| Formula | Symmetry | Case | Theory | Remark | Result |
|---|---|---|---|---|---|
| HgSbAs | R3m, rhombohedral | neutral Hg vacancy defect (Vac_{Hg}), mercury chemical potential at its upper limit | r²SCAN+rVV10 | - | unrelaxed formation energy 0.20 eV |
| monoclinic Ga2O3 | - | S–Li complex (S_{O}–Li_{i}) | HSE | - | transition level above valence band (+3/+1) 1.31 eV; transition level below conduction band (+3/+1) 2.88 eV |
| Bi2Pt2O7 | Fd-3m | Sn on Bi's site | r²SCAN with HSE06 band edges | further charges may be stable | unpaired electrons (charge +1) 0.00; unpaired electrons (charge 0) 1 |
| Ca11Al14O32 | C2, monoclinic | electron trapped by its own lattice distortion | r²SCAN | no self-trapped carrier was found | trapping energy 0.00 eV |
| Pb2ZrTiO6 | R3m, rhombohedral | Sn-for-Ti substitution (Sn_{Ti}) | DD-RSH-CAM | - | zero phonon line (electron capture at charge +1) 4.15 eV; relaxation energy (electron capture at charge +1) 0.91 eV; mean phonon energy (electron capture at charge +1) 46 meV; lower bound on the Huang Rhys factor (electron capture at charge +1) 19.9; classical barrier to nonradiative capture (electron capture at charge +1) 2.87 eV; emission peak if radiative (electron capture at charge +1) 3.24 eV |
| monoclinic HfO2 | P21/c | Ca on Hf's site next to Sn on Hf's site | HSE | the host may rearrange around Ca_Hf–Sn_Hf(0) | net spin moment (charge 0) 0 μB |
| Sr11In7 | Fm-3m, cubic | dilute limit of Sb doping | r²SCAN | it replaces In | heat of solution at saturation 0.13 eV; change of volume -13.5 Å³ per solute atom |
| Ca3Mo2O7 | Cc, monoclinic | - | r²SCAN+U | - | calculated band gap 1.5 eV |
| Ba2Nb6O15(TeO3)2 | C2/m, monoclinic | (20-1) facet, a half-occupied layer of O termination above O, from the bulk band edges | HSE | - | ionization potential 8.5 eV |
| Ti6In2N | P-3m1 | (10-11) surface, ending in 2 Ti over In | r²SCAN | - | work function 3.5 eV |
| Sr4Ta2O9 | P63/m, hexagonal | vanadium-for-Ta substitution | r²SCAN with HSE06 band edges | further charges may be stable | emission width at 300 K (hole capture at charge -1) 0.69 eV |
| Mg2CdSeS2 | Cmc21, orthorhombic | Mg vacancy defect (Vac_{Mg}) | HSE | - | transition level above valence band (+4/+2) 0.16 eV; transition level below conduction band (+4/+2) 3.28 eV; transition level above valence band (+2/0) 1.24 eV; transition level below conduction band (+2/0) 2.20 eV; transition level above valence band (0/-1) 1.54 eV; transition level below conduction band (0/-1) 1.90 eV |
| Sr2CuAgAs2 | P-6m2 | (11-24) surface, ending in Sr2CuAgAs2 over Sr2CuAgAs2, from the bulk band edges | HSE | - | electron affinity 2.6 eV |
| ZnIn2TeSe3 | P1, triclinic | F-for-Te substitution (F_{Te}) | r²SCAN+rVV10 with HSE06 band edges | - | transition level above valence band (+1/-1) 1.03 eV; transition level below conduction band (+1/-1) 0.63 eV |
| Sc4In2O9 | P-3c1 | substitutional dysprosium impurity at the indium site, in the growth that favours it most | r²SCAN with HSE06 band edges | further charges may be stable | formation energy with Fermi level at valence band top (charge 0) 0.14 eV |
| Sc2Ge3 | Immm, orthorhombic | (101) facet, a half-occupied layer of Ge termination above Sc | r²SCAN | - | work function 4.0 eV |